Within r2SCAN meta-GGA, Se4Si3 (#55) (uniaxial strain ε = +1.6% along [010]) is found to have a unit-cell edge length a of 8.193 Å, a lattice parameter b of 10.85 Å, a c lattice constant of 3.604 Å, a theoretical density of 4.151 g/cm3, a mean distance to the closest neighbouring atom of 2.450 Å and a shortest Si–neighbor distance in the first coordination shell of 2.428 Å.
Within r2SCAN meta-GGA, AlGaS2Se (#8) (+0.5% biaxial strain parallel to (100)) is found to have a unit-cell edge length a of 12.42 Å, a lattice parameter b of 3.771 Å, a c lattice constant of 5.505 Å, a theoretical density of 3.413 g/cm3, a mean distance to the closest neighbouring atom of 2.265 Å and a shortest Ga–neighbor distance in the first coordination shell of 2.210 Å.
BaPb4SrTe6 (#12) was studied in r2SCAN meta-GGA, where its unit-cell edge length a equals 8.164 Å, its lattice parameter b equals 14.15 Å, its c lattice constant equals 8.148 Å, its theoretical density equals 6.804 g/cm3, its mean distance to the closest neighbouring atom equals 3.251 Å and its lattice parameter β (conventional cell) equals 109.4 degrees.
Within r2SCAN meta-GGA, LaPtSi (#43) is found to have a unit-cell edge length a of 6.043 Å, a lattice parameter b of 6.048 Å, a c lattice constant of 14.60 Å, a theoretical density of 9.015 g/cm3, a mean distance to the closest neighbouring atom of 2.696 Å and an avg. distance from Pt to its 3 NNs of 2.451 Å.